First-principles data

r2SCAN+rVV10 run on Ge(111), with one H on each top Ge atom, etch step (*Ge)SiBr3 + HF(g) + H2O(g) → *GeH + H2O(g) + SiBr3F(g) (HF breaking the last Si-Ge back bond, with H2O as the proton's relay), 1.25 nm² cell finished: vibrational zero-point term in the energy of co-adsorption of both unreacted molecules = 0.14 eV, ZPE correction to the reaction energy (separated reactants → separated products) = 0.01 eV
r2SCAN+rVV10 run on hydroxylated low-quartz SiO2(0001) with 9.7 geminal Si-OH per nm², etch step (*O)SiF3 + HF(g) + HF(g) → *OH + HF(g) + SiF4(g) (HF breaking the last Si-O back bond, with a second HF as the proton's relay; once the site has reacted with 1 HF), 1.44 nm² surface cell finished: ZPE correction to ΔE_coads of both molecules before reaction = 0.17 eV
r2SCAN+rVV10 run on β-Si3N4(0001) surface with 6.0 OH groups and 6.0 NH groups per nm², etch step (*N)2(*NH)Si(OH) + HF(g) + H2O(g) → (*N)(*NH)SiF(OH) + *NH + H2O(g) (HF breaking the Si-N back bond (to *N), with H2O as the proton's relay), 1.50 nm² surface cell (remark: the surface is metastable, as it has a lower form) finished: vibrational zero-point term in the energy of co-adsorption of both unreacted molecules = 0.17 eV, ZPE correction to the reaction energy (separated reactants → separated products) = 0.11 eV
r2SCAN+rVV10 run on fluorinated ZnO(0001) (wurtzite) with a bridging-F coverage of 5.6 nm⁻², etch step *ZnF2 + *O + HF(g) + HF(g) → *ZnF2-F + *O-H + HF(g), where F is shared with Zn and Zn (HF splitting its H-F bond over ZnF2 and O, with a second HF as the proton's relay), 1.08 nm² surface cell (remark: the polar slab has an unscreened field) finished: vibrational zero-point term in the energy of co-adsorption of both unreacted molecules = 0.12 eV